{"compound": "interstitial gallium near the interface between amorphous SiO2 and amorphous InGaZnO4 in model 2", "system": "0.5 Å into the amorphous InGaZnO4 from interface 2, bonded to 5 O at charge +3, bonded to 1 In + 3 O at charge +1", "method": "HISS", "remark": "one site in one model; a metastable level in HSE06; includes a wider rearrangement of the stack; the defect moves or rebonds away from this site; not converged with the cell's size; the same calculation in HSE06 missed its lab check", "(+2/+1) charge transition level above the a-InGaZnO4 VBM [eV]": 2.28}